Simulation summary

* CaAu$_5$Si$_2$ (calcium gold silicide) (Immm, orthorhombic), -0.5% [010] uniaxial strain: r²SCAN a-axis length 4.267 Å, lattice parameter b 7.101 Å, lattice parameter c 10.04 Å, D$_{calc}$ 11.80 g/cm³, average nearest-neighbor distance ⟨d$_{NN}$⟩ 2.506 Å, shortest Ca–neighbor distance in the first coordination shell 3.326 Å
* PbMoSe$_3$Te (Pm, monoclinic): HSE06 (remark: doubtful: it includes the strain energy of another functional's geometry) heat of formation -0.14 eV atom⁻¹
* CsCl-type PdIn, ε$_{biax}$ = +2.4% in the (110) plane: GAM volume 19.1 Å3/atom
* Sr$_4$Pb$_3$O$_{10}$ (strontium lead oxide) (I4/mmm, tetragonal): TPSS (remark: doubtful: it includes the strain energy of another functional's geometry) heat of formation -1.83 eV atom⁻¹
* Pt7Ni3 (C2/m), spins ferromagnetic: PBEsol average DOS within approximately ±0.4 eV of the Fermi level 1.493 states/eV per atom, spin polarization near the Fermi level -26.01 %, maximum spin magnetic moment on a single atom 0.631 μB
* U$_2$Co$_3$Si (uranium cobalt silicide) (P6$_3$/mmc, hexagonal), ε$_{biax}$ = +1.2% in the (0001) plane: PBEsol a-axis length 5.098 Å, lattice parameter c 7.370 Å, D$_{calc}$ 13.63 g/cm³, average nearest-neighbor distance ⟨d$_{NN}$⟩ 2.458 Å, shortest Co–neighbor distance in the first coordination shell 2.362 Å, maximum distance from Co to its first-shell neighbors 2.873 Å; vs lab value: unstrained U2Co3Si (MgZn2 type, P63/mmc): a = 5.139, c = 7.585 Å
* HfSi$_3$C$_4$ (P-43m, cubic), Imm2 ordering, 50% unlike pairs: AK13 effective mass of electrons 0.48 m_0
* Fe$_3$GeTe$_2$ (P6$_3$/mmc, hexagonal): OFR2 (remark: doubtful: it includes the strain energy of another functional's geometry) heat of formation -0.10 eV atom⁻¹
* Ag$_2$CuSbTe$_4$ (I-42m, tetragonal): MACE-MPA-0 (machine-learned potential) (remark: without LO-TO splitting) top zone-centre optical mode 150 cm^-1
* Ag$_2$SnCl$_6$ (silver tin chloride) (R-3, rhombohedral), ε$_{biax}$ = -3% in the (0001) plane: HSE06+BSE ground-state direct-exciton binding energy 0.731 eV
* CsRbPtH$_4$ (cesium rubidium platinum hydride) (I-4m2, tetragonal), -1% [100] uniaxial strain: MVS theoretical E$_{gap}$ 3.01 eV
* Mn-Ni-Ag compound MnNiAg$_6$ (I4/mmm, tetragonal), at a pressure of 12 GPa: PBEsol net spin moment 0.00 μ_B/atom